Calculated properties

Migration of the zinc interstitial in orthorhombic Mo2C (space group No. 60) (lattice constants a < c < b) was studied in RPBE on r2SCAN geometries (remark: not checked against measurements), where its migration barrier (along [001]) equals 1.40 eV, its migration barrier (in all three dimensions) equals 2.37 eV and its solution energy at the highest saddle (against bulk Zn) equals 5.88 eV. Within optB86b-vdW on r2SCAN geometries, Pt migration by the vacancy mechanism in V2N (space group P-31m) (on V's site, paired with a vacancy of V) (remark: not checked against measurements; activation energies built on it missed their lab check) is found to have a migration barrier (within the (001) plane) of 2.64 eV, a upper bound on the migration barrier (in all three dimensions) of 2.78 eV and a top of the highest hop in which the guest moves (above the lowest guest-vacancy pair) of 1.30 eV. Migration of the zinc interstitial in cubic Nb (space group No. 229) was studied in RPBE on r2SCAN geometries (remark: not checked against measurements; activation energies built on it missed their lab check), where its migration barrier (in all three dimensions) equals 0.12 eV. Within r2SCAN meta-GGA, germanium diffusing by the vacancy mechanism in hexagonal NbSi2 (space group No. 180) (Si-site substitutional–vacancy pair, vacancy also on the Si site) (remark: not checked against measurements; activation energies built on it missed their lab check) is found to have a migration barrier (within the (001) plane) of 0.82 eV, a upper bound on the migration barrier (in all three dimensions) of 0.93 eV and a top of the highest hop in which the guest moves (above the lowest guest-vacancy pair) of 0.45 eV. Within DD-PBE0, diffusion of the O self-interstitial in bulk monoclinic HfO2 (defect charge -2) (remark: the same calculation in r2SCAN missed its lab check; no finite-size charge correction) is found to have a migration barrier of 0.24 eV. Within r2SCAN meta-GGA, magnesium diffusing by the vacancy mechanism in cubic HfC (space group No. 225) (Hf-site substitutional–vacancy pair, vacancy also on the Hf site) (remark: not checked against measurements; a lower path may be missing; activation energies built on it missed their lab check) is found to have a migration barrier (in all three dimensions) of 5.04 eV and a top of the highest hop in which the guest moves (above the lowest guest-vacancy pair) of 2.55 eV. diffusion of the interstitial N along the coincidence interface of Al3Sc(111) with N-terminated TiN(111) (1:4 lattice match, 0° rotation, strains of -3.4% and -3.4% in TiN) was studied in DFT (PBEsol) (remark: the same calculation in r2SCAN missed its lab check; an idealized interface), where its migration barrier (along [10-1]) equals 0.21 eV, its migration barrier (along [-12-1]) equals 0.21 eV, its migration barrier in the easiest direction minus the bulk's equals -0.89 eV and its migration barrier in the easiest direction minus the bulk's, plus the segregation energy equals -0.86 eV. Migration of the zirconium vacancy in orthorhombic ZrSi2 (space group No. 63) (self-diffusion, c the shortest and b the longest axis) was studied in PBEsol on r2SCAN geometries (remark: not checked against measurements; a lower path may be missing; activation energies built on it missed their lab check), where its migration barrier (within the (010) plane) equals 5.48 eV and its upper bound on the migration barrier (in all three dimensions) equals 5.48 eV.